RPBE//rev-vdW-DF2 gives formation of cyclo[CH₂CH₂CH₂CHCH]* and H* from cyclo[CH₂CH₂CH₂CH₂CH]* on the Mo(111) facet an activation barrier from the adsorbed reactant of 0.33 eV.